DFT results

formula & system & theory & remark & result \\
\hline
clean Mo(110) & reaction MoO2Cl2 → MoO2Cl* + Cl* at a full inhibitor layer of CF3C2H4SH (bound by CF3C2H4SH → C3H4SF3* + ½ H2; 5.9 per nm²), A = 1.54 nm², P = 10 Pa & transition-state theory on r²SCAN+rVV10 & not checked against measurements; from a constrained structure, not a true saddle; the inhibitors move aside, over an unknown barrier; the rate leaves out the wait in a deeper state, so may be far too fast; the top may be a constrained point on the way into the layer; with estimated vibrations & log₁₀ of the net reaction rate per surface site (s⁻¹) at 250 °C, side reactions ignored -27.5; log₁₀ of the net reaction rate per surface site (s⁻¹) at 400 °C, side reactions ignored -21.5; log₁₀ of the net reaction rate per surface site (s⁻¹) at 550 °C, side reactions ignored -17.6 \\
clean W(110) & reaction Hf(NMe2)4 → C8H23HfN4* + H* (by C-H scission; Hf(NMe2)4 = tetrakis(dimethylamido)hafnium) at a full inhibitor layer of (dimethylamino)dimethyl(3,3,3-trifluoropropyl)silane (bound by SiMe2(C2H4CF3)(NMe2) → SiC6H13NF3* + CH3*; 1.3 per nm²), slab cell with a surface area of 1.48 nm² & r²SCAN+rVV10 & not checked against measurements; an unconfirmed saddle; the inhibitors move aside, over an unknown barrier & apparent barrier (transition state vs. separated reactants) -0.54 eV; activation energy from the adsorbed state 0.59 eV; inhibitor-induced shift in transition-state energy (inhibited minus uninhibited surface, each at its best site) 3.08 eV \\
Si(100)-(2×1) with two Cl per dimer, one on each dimer atom & reaction Cl* + HfCp(NMe2)3 → NMe2* + Hf(C5H5)Cl(NMe2)2 (HfCp(NMe2)3 = (cyclopentadienyl)tris(dimethylamido)hafnium), slab cell with a surface area of 1.18 nm² & r²SCAN+rVV10 & this method missed its lab check on barriers; a lower path may exist & apparent barrier (transition state vs. separated reactants) 0.67 eV \\
OH-terminated amorphous Al$_{2}$O$_{3}$ (7.2 OH nm⁻²) & reaction O-H* + MoO2(acac)2 → O-MoO2(acac)* + Hacac (MoO2(acac)2 = bis(acetylacetonato)dioxomolybdenum) at a full inhibitor layer of acetic acid (bound by AcOH + OH* → C2H3O2* + H2O; 5.4 per nm²), less one molecule per cell,, A = 1.11 nm², P = 10 Pa & transition-state theory on ωB97M-V//r²SCAN+rVV10 & not checked against measurements; one patch of a glass that a learned potential made; the inhibitors move aside, over an unknown barrier; the reference layer relaxed to a lower form; the slab has a lower form; with estimated vibrations & Arrhenius parameter E$_{a}$ for the rate constant from the adsorbed state at 250 °C 2.44 eV; log10(k/s⁻¹) from the adsorbed state at 250 °C -13.4; log10(k_−1/s⁻¹) for the reverse step at 250 °C 7.7; log10 of the reactive sticking coefficient at 250 °C -19.9 \\
clean Ru(0001) & reaction [C4H9Si]H* + Ru(EtCp)2 → [C4H9Si]Ru(EtCp)* + EtCpH (Ru(EtCp)2 = bis(ethylcyclopentadienyl)ruthenium) at a full inhibitor layer of butylsilane (bound by SiH3(nBu) → SiC4H10* + H2; 6.3 per nm²), less one molecule per cell,, A = 1.57 nm², P = 10 Pa & transition-state theory on rev-vdW-DF2//r²SCAN+rVV10 & not checked against measurements; from a constrained structure, not a true saddle; the reference layer relaxed to a lower form; with estimated vibrations & log10(k/s⁻¹) from the adsorbed state at 250 °C -70.1 \\
OH-terminated amorphous SiO$_{2}$ (4.1 OH nm⁻²) & reaction O-[C3H9Si]* + Si(NCO)4 → O-Si(NCO)3* + [C3H9Si]NCO at a full inhibitor layer of (dimethylamino)trimethylsilane (bound by SiMe3(NMe2) + H* → SiC3H9* + C2H7N; 2.8 per nm²), slab cell with a surface area of 1.45 nm² & r²SCAN+rVV10 & not checked against measurements; an unconfirmed saddle; one patch of a glass that a learned potential made; the slab has a lower form & apparent barrier (transition state vs. separated reactants) 1.76 eV; activation energy from the adsorbed state 2.55 eV \\
OH-terminated a-MoO$_{3}$ (4.1 OH/nm²) as a model for molybdenum native oxide & HfCl4 adsorbed on a full inhibitor layer of ethanol (bound by EtOH + OH* → C2H5O* + H2O; 3.4 per nm²), A = 1.46 nm², P = 10 Pa & transition-state theory on optB88-vdW//r²SCAN+rVV10 & not checked against measurements; one patch of a glass that a learned potential made; with estimated vibrations & log10(equilibrium coverage) of the molecularly adsorbed species at 250 °C, as a fraction of sites and with reactions neglected 0.0 \\
bare Cu(111) & reaction [C4H9S]* + Ta(NtBu)(NMe2)3 → NMe2* + [C4H9S]Ta(NtBu)(NMe2)2* (Ta(NtBu)(NMe2)3 = (tert-butylimido)tris(dimethylamido)tantalum) at a full inhibitor layer of butanethiol (bound by BuSH → C4H9S* + ½ H2; 6.1 per nm²), less one molecule per cell,, 1.48 nm² cell, gas at 10 Pa & transition-state theory on r²SCAN+rVV10 & not checked against measurements; a higher saddle may lie on the way; a surface atom is drawn up, over an unknown barrier; an inhibitor lifts off the surface, over an unknown barrier; an unconfirmed saddle; includes a rearrangement of the surface; the top may be a constrained point on the way into the layer; with estimated vibrations & log10 of the first-order pre-exponential factor for reaction of the adsorbed species in s⁻¹ at 250 °C 10.5; log10(k/s⁻¹) from the adsorbed state at 250 °C -16.2 \\
wurtzite CoO(0001) with 5.7 bridging OH per nm² (a model of cobalt's native oxide), carrying the product of O-H* + RuCpEt(CO)2 → O-RuEt(CO)2* + CpH & reaction RuEt(CO)2* + H2 → RuH(CO)2* + C2H6, A = 1.40 nm², P = 10 Pa & transition-state theory on r²SCAN+rVV10 & not checked against measurements; a higher saddle may lie on the way & Arrhenius parameter E$_{a}$ for the rate constant from the adsorbed state at 250 °C 0.79 eV; log10 of the first-order pre-exponential factor for reaction of the adsorbed species in s⁻¹ at 250 °C 10.6; log10(k/s⁻¹) from the adsorbed state at 250 °C 3.0; log10(k_−1/s⁻¹) for the reverse step at 250 °C -3.5; log10 of the reactive sticking coefficient at 250 °C -9.9 \\
bare (100) face of TiN & reaction C5H9O2* → C5H9O* + O* at a full inhibitor layer of pivalic acid (bound by tBuCOOH → C5H9O2* + ½ H2; 3.9 per nm²), slab cell with a surface area of 1.78 nm² & transition-state theory on optB88-vdW//r²SCAN+rVV10 & r2SCAN+rVV10 missed its lab check on layers' densities and losses; faster ways of decomposing weren't searched; the loss may only thin the layer; the product can fall back, so it assumes a further step that takes 1 s; the products may lie far above their lowest places; with estimated vibrations & log₁₀ of the net reaction rate per surface site (s⁻¹) at 150 °C, side reactions ignored -20.4; log₁₀ of the net reaction rate per surface site (s⁻¹) at 250 °C, side reactions ignored -16.5; log₁₀ of the net reaction rate per surface site (s⁻¹) at 350 °C, side reactions ignored -13.9; log₁₀ of the net reaction rate per surface site (s⁻¹) at 450 °C, side reactions ignored -12.0 \\
amorphous TiO2 with 4.1 OH per nm², carrying the product of O-H* + Mo(MeCp)(CO)2(NO) → O-Mo(CO)2(NO)* + MeCpH & reaction Mo(CO)2(NO)* + H2 → Mo(CO)(NO)(H2)* + CO, slab cell with a surface area of 1.46 nm² & r²SCAN+rVV10 & one patch of a glass that a learned potential made & newly formed Mo-H bond length in the product 1.78 Å \\
β-Si$_{3}$N$_{4}$(0001) slab with coverages of 6.0 nm⁻² for Si-H and 6.0 nm⁻² for NH & reaction N-H* + HfCp(NMe2)3 → N-Hf(C5H5)(NMe2)2* + HNMe2 (HfCp(NMe2)3 = (cyclopentadienyl)tris(dimethylamido)hafnium), A = 1.50 nm², P = 10 Pa & transition-state theory on optB88-vdW//r²SCAN+rVV10 & r2SCAN+rVV10 missed its lab check on sticking probabilities & log₁₀ of the net reaction rate per surface site (s⁻¹) at 150 °C, side reactions ignored -15.0; log₁₀ of the net reaction rate per surface site (s⁻¹) at 250 °C, side reactions ignored -13.2; log₁₀ of the net reaction rate per surface site (s⁻¹) at 350 °C, side reactions ignored -11.9; log₁₀ of the net reaction rate per surface site (s⁻¹) at 450 °C, side reactions ignored -11.0 \\
amorphous HfO2 with 6.7 OH per nm² & reaction O-H* + InMe3 → O-InMe2* + CH4 (InMe3 = trimethylindium) at a full inhibitor layer of aniline (bound by aniline + OH* → C6H6N* + H2O; 4.2 per nm²), less one molecule per cell,, 1.19 nm² cell, gas at 10 Pa & transition-state theory on HSE06-D3(BJ)//r²SCAN+rVV10 & not checked against measurements; one patch of a glass that a learned potential made; with estimated vibrations & Arrhenius parameter E$_{a}$ for the rate constant from the adsorbed state at 250 °C 0.38 eV; log10(k/s⁻¹) from the adsorbed state at 250 °C 6.0; log10(k_−1/s⁻¹) for the reverse step at 250 °C -6.2; Arrhenius activation energy for desorption of the gaseous product at 250 °C 0.09 eV; lg(k$_{des}$/s⁻¹) for gaseous product desorption, T = 250 °C 12.0; log10 of the reactive sticking coefficient at 250 °C -3.4 \\
clean Pt(111) & reaction Ru(tmm)(CO)3 → C7H5O3Ru* + H* (by C-H scission; Ru(tmm)(CO)3 = tricarbonyl(trimethylenemethane)ruthenium) at a full inhibitor layer of 3-hexyne (bound by hexyne → C6H9* + ½ H2; 3.0 per nm²), slab cell with a surface area of 1.67 nm² & r²SCAN+rVV10 & an unconfirmed saddle & Bader partial charge on the reacting C atom in the transition-state structure -0.14 e; Bader partial charge on the reacting H atom in the transition-state structure 0.08 e \\
hexagonal La$_{2}$O$_{3}$(0001) surface with a hydroxyl density of 10.0 OH/nm² & reaction [C6H6N]* + MoO2Cl2 → Cl* + [C6H6N]MoO2Cl at a full inhibitor layer of aniline (bound by aniline + OH* → C6H6N* + H2O; 3.3 per nm²), less one molecule per cell,, slab cell with a surface area of 1.20 nm² & rev-vdW-DF2//r²SCAN+rVV10 & not checked against measurements; the slab has a lower form; the surface has many forms, and lower ones may exist & reaction energy from the separated reactants to the separated products -0.89 eV \\
bare cubic TaN(100), distorted & reaction C2H3O2* → C2H3O* + O* at a full inhibitor layer of acetic acid (bound by AcOH → C2H3O2* + ½ H2; 5.2 per nm²), 1.54 nm² cell & rev-vdW-DF2//r²SCAN+rVV10 & r2SCAN+rVV10 missed its lab check on layers' densities and losses; the ideal slab's distortion is peculiar to this cell; the products may lie far above their lowest places & ΔE$_{rxn}$ to the adsorbed products 1.76 eV \\